Simulation summary

[TASK] •O=Hf2 center near the interface of a-HfO₂ with single-layer MoS₂, 1.2 Å into the amorphous HfO2 from interface 2 (remark: one site in one model; a metastable level in HSE06; the defect moves or rebonds away from this site; the same calculation in HSE06 missed its lab check): transition level above valence band of monolayer MoS2 (+1/0) = 0.49 eV
[transition-state theory on r2SCAN+rVV10] amorphous SiO2 with one OH group to six Si (modelled as Si36O75H6), reaction Si-OH + CH3OH → Si-OCH3 + H2O of one molecule with one Si-OH bond, at one 1.61 Å bond picked for a low transition state, with the attacked Si bonded to 4 O, and the leaving O to 1 H and 1 Si at an angle of 121° to the bond (remark: not checked against measurements; the glass is a bond-switching model; the highest of 2 saddles; includes a lasting rearrangement of the glass; no tunnelling or back reaction): log10 of the rate per bond in s⁻¹ (in equilibrium with the gas at 1 bar, 400 °C) = -0.4, log10 of the rate per bond in s⁻¹ (in equilibrium with the gas at 1 bar, 900 °C) = 1.7
[RPBE] orthorhombic Si2 Zr1 (space group Cmcm), C49 structure, axes c < a < b, in tension along [001], other stresses relaxed (remark: the same calculation in r2SCAN missed its lab check; in r2SCAN an instability sets in before the peak): ideal tensile strength (first peak of the true stress) = 24.5 GPa
[r2SCAN with a full core hole] amorphous oxide of Ga and Zn in the atomic ratio 5:1, O atom (neighbours Ga at 1.84 Å (which has 4 O), Ga at 1.87 Å (4 O), Ga at 1.88 Å (5 O); 1.93 Å from the defect) at an O vacancy (charge +2; the missing O was bonded to 3 Ga; nearest metals Ga at 2.0 Å, Ga at 2.1 Å, Ga at 2.7 Å, Ga at 2.9 Å and Ga at 3.3 Å), 1 eV broadening, energy scale calibrated to ZnO's measured peak (remark: such values missed their lab check; a learned potential made the glass; includes a lasting rearrangement of the glass): onset of the O K-edge absorption (where the cross-section reaches 0.25 Mb) = 533.25 eV, centroid of the O K-edge absorption (over 528 to 548 eV) = 538.89 eV, peak energy of the O K-edge absorption (1st of 3 peaks) = 535.1 eV, peak energy of the O K-edge absorption (2nd of 3 peaks) = 537.8 eV, peak energy of the O K-edge absorption (3rd of 3 peaks) = 544.2 eV
[rev-vdW-DF2] solid Zr2(C6H15NSi)2(NMe2)4 (C6H15NSi has SMILES CC(C)(C)[Si](C)(C)[N-2]), molecular crystal, space group P21/c, 2 formula units per primitive cell (remark: this method missed its lab check on differences between like compounds; melting and decomposition are ignored; this method overstates metal-organics' vapor pressures, on average over tenfold; this functional's sublimation energies depend on the pseudopotentials): log10 of the vapor pressure in Pa (125 °C) = 0.3, log10 of the vapor pressure in Pa (175 °C) = 2.5, log10 of the vapor pressure in Pa (225 °C) = 4.2
[r2SCAN molecular dynamics] NH₂/NH-terminated a-Si₃N₄, reconstructed, then dosed with HF at 1.7 nm⁻², recoil ejection of Si(NH2)2 from the surface, kick along the outward normal to the group Si(NH2)2 as a whole, which has 2 Si-N bonds to the surface and whose Si lies 1.98 Å below the highest atom, 1.16 nm² cell at 0 K, one trajectory after a recoil of 13.83 eV (remark: a learned potential made the glass): rise of the Si(NH2)2 (at 8.11 fs) = 0.520 Å, rise of the Si(NH2)2 (at 16.86 fs) = 1.01 Å, rise of the Si(NH2)2 (at 28.86 fs) = 1.51 Å, rise of the Si(NH2)2 (at 48.36 fs) = 2.02 Å, rise of the Si(NH2)2 (at 78.3 fs) = 2.50 Å, rise of the Si(NH2)2 (at 114.73 fs) = 3.01 Å
[r²SCAN] amorphous InGaZnO₄ generated with a cooling rate of 3 K/ps, O vacancy holding one H (charge 0; as H on metal; the missing O was bonded to 2 In and 1 Zn; nearest metals In at 1.9 Å, In at 2.1 Å, Zn at 2.1 Å, Ga at 3.3 Å and Zn at 3.4 Å) (remark: not checked against measurements; a learned potential made the glass; it may ionize in a larger cell; this form is never the stable one in HSE06): standard deviation of the whole ESR pattern from In, Ga and H hyperfine splittings = 391.6 mT, standard deviation of the whole ESR pattern from In, Ga and H hyperfine splittings (without the nucleus that adds most) = 165.7 mT, participation ratio of the spin (as a share of a cell of about 170 atoms) = 0.062
[r2SCAN+rVV10//rev-vdW-DF2] reaction Rh(MeCp)(chd)* + O* → Rh(cyclo[CH2CHCHCHCHCH])(MeCp)* + OH* on Rh(100), chd: 1,3-cyclohexadiene (remark: this method puts whole depositions too far uphill; an adsorbed state has a lower form, perhaps behind a barrier; a bond is so stretched that an adsorbate may be little more than its pieces): reaction energy (each species adsorbed separately) = -3.39 eV
[r²SCAN] iridium at the coincidence-lattice interface of copper (111) with the nitrogen-terminated (111) face of TiN, one solute atom per 0.66 nm², matched at 4:3 surface cells, rotated by 30°, TiN strained by -2.4% and -2.4% (remark: this method missed its lab check; an idealized interface, with no sites tried inside the TiN): Rice-Wang change in the work of separation per solute atom (negative if embrittling) (solute on the Cu fracture surface) = 0.14 eV, change in the work of separation per area (solute on the Cu fracture surface) = 0.03 J/m²
[harmonic transition-state theory on optB88-vdW//rev-vdW-DF2] reaction Ir(C2H4)2(acac)* → Ir(C2H4)(acac)* + C2H4* on Ir(211) precovered with 7.7 NH per nm², 1.82 nm² cell, acac: acetylacetonate (remark: the same calculation in rev-vdW-DF2 missed its lab check on clean surfaces' barriers; the barrier may be far too high, as the path may not begin at the reactant's lowest pose; any barrier to entering the layer is left out; may be too fast, as any rise to the separated fragments isn't counted): log10 of the reaction probability per collision from the gas (300 °C, if the layer doesn't block it) = 0.0
[r2SCAN+rVV10//rev-vdW-DF2] the sublimation Al2(C11H21N3Si2)2(Me)2(s) → Al2(C11H21N3Si2)2(Me)2(g) (C11H21N3Si2 has SMILES C[Si](C)(C)N=c1cccc([N-][Si](C)(C)C)[n-]1), molecular crystal, space group P21/c, 4 formula units per primitive cell (remark: the same calculation in rev-vdW-DF2 missed its lab check on differences between like compounds): static sublimation energy (no vibrations) = 156.8 kJ/mol, sublimation enthalpy at 298 K (estimated as the static energy minus 2RT) = 151.8 kJ/mol
[r²SCAN] F_O in amorphous In-Ga-Zn-O (In:Ga:Zn = 2:1:1), charge +1, as a fluoride ion, with F bonded to Ga at 2.05 Å, In at 2.07 Å (remark: a learned potential made the glass): highest harmonic wavenumber of the defect's atoms, with the host held = 416 cm-1, Bader charge of that F = -0.77 e
[PBEsol on HSE06 geometries] c-BN, substitutional vanadium on the B site, charge 0, spin 1, about Td symmetry: net spin on all the B atoms = 0.15 electrons, net spin on all the N atoms = 0.12 electrons, net spin on all the V atoms = 1.72 electrons
[PBEsol ΔSCF on r2SCAN+rVV10 geometries] AlN(0001), with OH on three in four of the top Al atoms and H2O on the rest, Mo atom (bonded to 2 O and 2 Cl, and to O of the surface) of intact adsorbed MoO2Cl2, coverage 1.00 per nm² (remark: not checked against measurements; the slab has an unscreened polarization field; the surface is metastable, as it has a lower form; less sure, as electrons probably drifted into a level that the hole pulls down; less sure for a transition metal in a compound): core-level Mo 3d5/2 binding-energy shift (relative to Mo bonded to 2 O and 2 Cl in gaseous MoO2Cl2) = -1.96 eV
[PBEsol on r2SCAN+rVV10 geometries] shorted MIM capacitor with a wurtzite AlN(0001) dielectric and Pt(111) electrodes, 8 cation planes thick, fcc Pt strained to fit the film, abrupt single-domain model, with 1/3 N removed for each outermost cation at its top interface (remark: not checked against measurements; an electrode reconstructed): difference between the polarities in the two interfaces' mean electron barrier (polarized up minus down) = -0.66 eV, energy difference between the polarities (polarized up minus down) = 0.73 J/m²
[HSE] oxygen vacancy with an added nitrogen atom near the interface of orthorhombic Hf₀.₅Zr₀.₅O₂(100) deposited on amorphous SiO₂, 0.7 Å into the orthorhombic Hf0.5Zr0.5O2 from interface 1 (remark: one site in one model; a metastable level; the defect moves or rebonds away from this site; includes a wider rearrangement of the stack; this method missed its lab check): transition level above valence band of orthorhombic Hf0.5Zr0.5O2 (+3/+2) = 2.54 eV
[RPBE] single tin adatom at the B-type step edge, with its triangular microfacet, on titanium (0001) (remark: the same calculation in r2SCAN+rVV10 missed its lab check on barriers; the adatom is metastable, as it's lower once it enters or rearranges the surface): hopping barrier on the upper terrace = 0.108 eV, hopping barrier along the step's foot = 0.112 eV, barrier for descending the step by a hop, from its upper edge = 1.081 eV, Ehrlich-Schwoebel barrier by a hop (descent saddle less terrace saddle) = 0.930 eV, barrier for descending the step by exchange, from its upper edge = 0.131 eV, Ehrlich-Schwoebel barrier by exchange (descent saddle less terrace saddle) = -0.020 eV
[HSE] cubic ordered In₀.₂₅Al₀.₇₅As (space group P-43m), Li interstitial defect (Liᵢ), an ordered alloy, with the pure elements as reservoirs (remark: a lower state may be missing; not checked against measurements): formation energy with Fermi level in mid gap = -0.43 eV, most stable charge with Fermi level in mid gap = 1 e, formation energy with Fermi level at valence band top (charge +1) = -1.51 eV
[PW6B95-D3(BJ)//ωB97X-D3(BJ)] gas-phase protolysis WH2Cp2 + PH3 → WH2(PH2)Cp + CpH (remark: the same calculation in ωB97M-V missed its lab check on activation energies): transition-state enthalpy at 298 K (relative to the separated reactants, singlet path, step 1 of 2) = 169.1 kJ/mol
[rev-vdW-DF2] decomposition of adsorbed SiH₃N(C(CH₃)(NCH₃))(CH₃) to adsorbed N,N'-dimethylacetamidinate and adsorbed SiH₃ over the Co/Si-terminated (110) surface of CoSi₂, Me-amd: N,N'-dimethylacetamidinate (remark: not checked against measurements): reaction energy (each species adsorbed separately) = -1.59 eV
[rev-vdW-DF2//r2SCAN+rVV10] β-ZrF₄(100) with one extra ZrF₄ unit, ligand transfer F* + AlCl(CH3)2 → CH3* + AlFCl(CH3), which hands CH3 to the added Zr atom (originally bonded to 6 F), 1.54 nm² cell (remark: r2SCAN+rVV10 missed its lab check on barriers; a higher saddle may lie on the way; a lower path may exist; a surface atom is also pulled from its site): activation barrier (from the adsorbed state) = 1.07 eV, transition-state energy (relative to the separated reactants) = -0.28 eV, reverse barrier (from the adsorbed products) = 0.87 eV
[r²SCAN] amorphous In2O3, In atom (bonded to 5 O; 2.80 Å from the defect) at interstitial H (charge -1; as a hydroxyl; nearest metals In at 2.3 Å, In at 2.7 Å, In at 2.7 Å, In at 2.8 Å and In at 3.1 Å) (remark: such values missed their lab check, which had only other elements; a learned potential made the glass; it may ionize in a larger cell; metals trap two of the electrons, and in HSE06 such forms are almost never as stable as charge +1; includes a lasting rearrangement of the glass): quadrupole coupling C_Q of ¹¹⁵In = 165 MHz, field-gradient asymmetry η = 0.74
[HISS] HfZrO4 (space group Pc), C on O's site, on the O site with 1 Hf + 2 Zr neighbours at a mean 2.11 Å, net spin 0 μB at charge 0 and 1 μB at charge -1, in a metastable form at charge -1 (remark: one charge is never the lowest (negative U); a lower electronic state was found; one vibration describes it poorly; from an extrapolated curve; such barriers missed their lab check, and real ones can be far lower): classical capture barrier from the configuration-coordinate curves (electron capture at charge 0) = 0.08 eV
[r²SCAN] cubic Al1 P1 (space group F-43m), cleavage on the (111) plane (remark: this method missed its lab check; may depend on the slab's thickness; leaves out plastic flow and lattice trapping): Griffith mode-I fracture toughness (lowest over the crack front's directions) = 0.59 MPa m^0.5, Griffith mode-I fracture toughness (highest over the crack front's directions) = 0.60 MPa m^0.5
[ωB97M-V//ωB97X-D3(BJ)] the gas-phase dissociative electron attachment e⁻ + InMe(NMe3) → In(NMe3)⁻ (as loosely held pieces) + CH3 (remark: not checked against measurements): thermochemical threshold energy at 0 K = 2.33 eV
[optB88-vdW//rev-vdW-DF2] reaction HCOOH* → HCO* + OH* on Ru(0001) precovered with 3.1 Me-amd per nm², 1.59 nm² cell, Me-amd: N,N'-dimethylacetamidinate (remark: the same calculation in rev-vdW-DF2 missed its lab check on clean surfaces' barriers): activation barrier from the adsorbed reactant = 0.53 eV
[HSE] interstitial H near the amorphous Al₂O₃/β-Ga₂O₃(-201) interface, 4.2 Å into the amorphous Al2O3 from interface 2, bonded to 1 O at charge +1, bonded to 2 Al at charge -1 (remark: one site in one model; one charge is only metastable; its depth differs with its charge; this method missed its lab check): transition level above valence band of β-Ga2O3 (+1/-1) = 4.94 eV, transition level below conduction band of β-Ga2O3 (+1/-1) = -0.74 eV, transition level above valence band of amorphous Al2O3 (+1/-1) = 4.22 eV, transition level below conduction band of amorphous Al2O3 (+1/-1) = 1.22 eV
[LC-ωPBE-D3(BJ)/SMD//B3LYP-D4] Si-C bond rupture in the SiF₃-C₂H₅ model cluster by HF₂⁻(aq), representing a pristine or plasma-processed low-k film, 3 further explicit waters, etchant at 1 mol/L, associative path (remark: this method missed its lab check; the change with temperature is unreliable): log10 of the Eyring rate per bond in s⁻¹ (80 °C, 1 mol/L of etchant) = -6.7
[GGA-PBEsol] theta-Al₂O₃ (space group C2/m), vacancy-Y pair (VAl–YAl), in the lowest form on its migration path (remark: a rival form or path lies close; not checked against measurements): relaxation volume (charge -3, Fermi level at the valence band top) = 11.2 Å³, relaxation volume (charge -3, Fermi level at the conduction band bottom) = -10.3 Å³
[r²SCAN] Si(110)/SiO₂ interface, Si dangling bond (backed by three Si, a centre of the Pb family) with P in place of the Si near the interface, 0.8 Å into the Si from interface 2 (remark: one site in one model; shallow levels aren't counted): stable charge across the gap of Si = 0.00 e
[PBE0-D3(BJ) on r2SCAN+rVV10 geometries] a-SrTiO₃, reaction Sr-O + H2 → Sr-H + H-O of one molecule with one Sr-O bond, at one 2.47 Å bond picked for a low product, with the attacked Sr bonded to 8 O, and the leaving O to 1 Ti and 2 Sr at angles of 102° and 117° to the bond (remark: barely checked against measurements; a learned potential made the glass; other bonds change too; probably about 0.2 eV too low, to judge by coupled cluster on molecules; the search is unsure in glasses with a metal; reducing the cations instead may be far more favourable; the attacked bond doesn't fully break; a higher saddle may lie on the way): transition-state energy (relative to the free gas and the empty glass) = 0.72 eV, activation barrier (from the molecule's lowest state beside the bond) = 0.52 eV
[LAK on r2SCAN geometries] amorphous In-Ga oxide (In:Ga = 1:2), In atom (with a share of the trapped electrons; neighbours O at 2.11, 2.13, 2.15, 2.56 and 2.64 Å; nearest metal Ga at 2.71 Å; 1.66 Å from the defect) at an O vacancy (charge 0; the missing O was bonded to 1 In and 2 Ga; nearest metals Ga at 1.6 Å, In at 1.7 Å, Ga at 1.9 Å, Ga at 3.0 Å and Ga at 3.4 Å) (remark: such values missed their lab check, which had only other elements; a learned potential made the glass): quadrupole coupling C_Q of ¹¹⁵In = 217 MHz, field-gradient asymmetry η = 0.81